Simulation summary

We ran rigid-ion Morse (force field) on O8 Si1 Sn2 Zr1 [P3m1, trigonal] and found that its volume per atom is 27 A^3/atom.
When Li1 S2 Sb1 [C2/c, monoclinic] (+1.6% uniaxial strain along [010]) is calculated with SevenNet-0 (machine-learned potential), the volume per atom is 22 A^3/atom.